Simulation summary

r²SCAN+rVV10 with HSE06 band edges gives YGa<sub>2</sub>(10-11) on GaAs(110) (remark: this method failed a lab check: a barrier's change between two metals on one substrate) a Φ<sub>Bn</sub> of 0.25 eV and a Φ<sub>Bp</sub> of 1.06 eV.
r²SCAN+rVV10 with HSE06 band edges predicts that Ni<sub>3</sub>Sn<sub>4</sub>(100) on AsS<sub>2</sub>(100) (remark: this method failed a lab check: a barrier's change between two metals on one substrate) has a Φ<sub>Bn</sub> of 0.82 eV and a Φ<sub>Bp</sub> of 1.23 eV.
r²SCAN+rVV10 with HSE06 band edges gives MoP<sub>2</sub>(111) on ScAlN<sub>2</sub>(010) [wurtzite (10-10)] (remark: this method failed a lab check: a barrier's change between two metals on one substrate) a Φ<sub>Bn</sub> of 1.35 eV and a Φ<sub>Bp</sub> of 2.85 eV.
r²SCAN+rVV10 with HSE06 band edges predicts that a Fe(110) coating on ZnGa<sub>2</sub>O<sub>4</sub>(001) has a Φ<sub>Bn</sub> of 0.86 eV.
r²SCAN+rVV10 with HSE06 band edges predicts that CuZn(110) on HfO2(100) (polar orthorhombic hafnia structure) has a Φ<sub>Bn</sub> of 1.73 eV.
r²SCAN+rVV10 with HSE06 band edges gives AuZn(110) on cubic CdSe(110) (remark: this method failed a lab check: a barrier's change between two metals on one substrate) a Φ<sub>Bn</sub> of 0.20 eV and a Φ<sub>Bp</sub> of 1.19 eV.
r²SCAN with HSE06 band edges predicts that a Sb/c-BN(110) Schottky junction (remark: this method failed its lab check) has a Φ<sub>Bn</sub> of 2.25 eV and a Φ<sub>Bp</sub> of 3.53 eV.
r²SCAN with HSE06 band edges gives a Pd<sub>2</sub>B/AlGaN<sub>2</sub>(10-10) Schottky junction (remark: this method failed its lab check) a Φ<sub>Bn</sub> of 1.52 eV and a Φ<sub>Bp</sub> of 2.67 eV.
r²SCAN with HSE06 band edges gives Cr on Ge(110) a Φ<sub>Bn</sub> of 0.47 eV and a Φ<sub>Bp</sub> of 0.18 eV.
r²SCAN with HSE06 band edges gives Ni3Ge on InAlAs2(001) (remark: this method failed its lab check) a Φ<sub>Bn</sub> of 0.53 eV and a Φ<sub>Bp</sub> of 0.83 eV.
r²SCAN with HSE06 band edges gives Ta on AlGaN2(10-10) (remark: this method failed its lab check) a Φ<sub>Bn</sub> of 1.42 eV and a Φ<sub>Bp</sub> of 2.76 eV.
r²SCAN+rVV10 with HSE06 band edges gives Fm-3m Ir(110) on Cc Ga2Se3(010) (remark: this method failed a lab check: a barrier's change between two metals on one substrate) a Φ<sub>Bn</sub> of 1.05 eV and a Φ<sub>Bp</sub> of 1.00 eV.